| Crystal | Symmetry | Method | Result | measured |
|---|---|---|---|---|
| monoclinic ZrSnSe3Te | Cc, No. 9 | rev-vdW-DF2 | ρ_calc 5.610 g/cm³; ⟨dNN⟩ 2.701 Å; cell parameter a 13.39 Å; cell length b 7.905 Å; unit-cell parameter c 6.714 Å; β (conventional cell) 106.8 ° | - |
| Rh2AgAuP4O16 | C2/m | r2SCAN meta-GGA | ρ_calc 5.167 g/cm³; ⟨dNN⟩ 1.612 Å; cell parameter a 15.49 Å; cell length b 5.206 Å; unit-cell parameter c 7.969 Å; β (conventional cell) 117.1 ° | - |
| monoclinic TaS3 | P21/m, No. 11 | r2SCAN+D3(BJ) | ρ_calc 6.180 g/cm³; ⟨dNN⟩ 2.439 Å; cell parameter a 9.375 Å; cell length b 3.384 Å; unit-cell parameter c 9.837 Å; β (conventional cell) 107.4 ° | TaS3 (phase not stated): density 5.959 g/cm³ (x-ray) |
| monoclinic Nb3WNi4Ge4 | Pm, No. 6 | r2SCAN meta-GGA | ρ_calc 9.808 g/cm³; ⟨dNN⟩ 2.442 Å; cell parameter a 6.287 Å; cell length b 3.697 Å; unit-cell parameter c 7.196 Å; β (conventional cell) 91.00 ° | - |
| orthorhombic CsRb3OBr2 | Immm, No. 71 | HSE06 hybrid DFT | ρ_calc 3.392 g/cm³; ⟨dNN⟩ 2.958 Å; cell parameter a 5.533 Å; cell length b 5.730 Å; unit-cell parameter c 17.45 Å; average distance from Rb to the nearest atom 2.715 Å | - |
| triclinic MoWP2O8F2 | P-1, No. 2 | GGA-PBEsol | ρ_calc 4.485 g/cm³; ⟨dNN⟩ 1.660 Å; average distance from W to its 6 nearest neighbors 1.963 Å; average distance from Mo to its 6 nearest neighbors 2.024 Å | - |
| monoclinic RuOsPO5 | C2/c, No. 15 | r2SCAN meta-GGA | ρ_calc 7.208 g/cm³; ⟨dNN⟩ 1.736 Å; cell parameter a 7.646 Å; cell length b 7.646 Å; unit-cell parameter c 7.390 Å; β (conventional cell) 120.9 ° | - |
| monoclinic W2Mo4NbCrC8 | Cm, No. 8 | r2SCAN meta-GGA | ρ_calc 9.991 g/cm³; ⟨dNN⟩ 2.168 Å; cell parameter a 11.64 Å; cell length b 5.623 Å; unit-cell parameter c 5.817 Å; β (conventional cell) 120.0 ° | - |
| In3BiSSeTe4 | Cm | r2SCAN+D3(BJ) | ρ_calc 6.630 g/cm³; ⟨dNN⟩ 2.825 Å; cell parameter a 19.90 Å; cell length b 4.147 Å; unit-cell parameter c 7.179 Å; β (conventional cell) 96.63 ° | - |
| rhombohedral Ir4Sb4TeS3 | R3, No. 146 | HSE06 hybrid DFT | ρ_calc 10.61 g/cm³; ⟨dNN⟩ 2.507 Å; cell parameter a 8.750 Å; unit-cell parameter c 10.48 Å; average distance from Te to its 4 nearest neighbors 2.601 Å; average distance from S to its 4 nearest neighbors 2.503 Å | - |
| Mg4Hf2Ti2P3N5 | P1 | r2SCAN meta-GGA | ρ_calc 5.087 g/cm³; ⟨dNN⟩ 2.090 Å; cell parameter a 6.579 Å; cell length b 6.784 Å; unit-cell parameter c 6.791 Å; average distance from N to its 6 nearest neighbors 2.418 Å | - |
| Co6AlAgCu6 | Pm | GGA-PBEsol | ρ_calc 8.872 g/cm³; ⟨dNN⟩ 2.476 Å; cell parameter a 4.356 Å; cell length b 2.563 Å; unit-cell parameter c 14.68 Å; β (conventional cell) 96.54 ° | - |
| monoclinic Ge2BiSb3Te8 | Cm, No. 8 | rev-vdW-DF2 | ρ_calc 6.431 g/cm³; ⟨dNN⟩ 2.989 Å; cell parameter a 28.59 Å; cell length b 4.266 Å; unit-cell parameter c 7.396 Å; β (conventional cell) 94.95 ° | - |
| tetragonal KRbZrCl4Br2 | I-4, No. 82 | HSE06 hybrid DFT | ρ_calc 2.914 g/cm³; ⟨dNN⟩ 2.704 Å; cell parameter a 7.369 Å; unit-cell parameter c 10.86 Å; average distance from Rb to its 12 nearest neighbors 3.762 Å; average distance from K to its 12 nearest neighbors 3.756 Å | - |
| Ru2CoNiAl4 | Cmmm | r2SCAN meta-GGA | ρ_calc 7.146 g/cm³; ⟨dNN⟩ 2.517 Å; average distance from Co to its 8 nearest neighbors 2.515 Å; average distance from Ni to its 8 nearest neighbors 2.541 Å | - |
| monoclinic Ba4Co3NiGa8 | Cm, No. 8 | r2SCAN meta-GGA | ρ_calc 6.411 g/cm³; ⟨dNN⟩ 2.629 Å; cell parameter a 8.180 Å; cell length b 14.12 Å; unit-cell parameter c 6.359 Å; β (conventional cell) 108.8 ° | - |